DFT results

- LaYCu₂O₂Te₂ (P4mm), neutral antisite Cu on the Y sublattice, pure-element reservoirs, 32-atom supercell: vdW-DF-cx (remark: doubtful: it includes the strain energy of another functional's geometry) E_form 6.72 eV
- Hf3RhCoCuAl3 (P-6), neutral Hf vacancy, 27-atom cell, from the pure elements: MS-PBEl (remark: doubtful: it includes the strain energy of another functional's geometry) E_form 3.63 eV
- Ga5As4Sb (I-4m2), neutral Ga-on-As antisite (site 2 of 2), 30-atom cell, from the pure elements: PBEsol E_form 1.73 eV
- Ca₅Ag (C2/m), neutral interstitial Ag, 36-atom simulation cell, Ag-rich chemical potentials: r2SCAN+SOC (remark: doubtful: it includes the strain energy of another functional's geometry) E_form -0.35 eV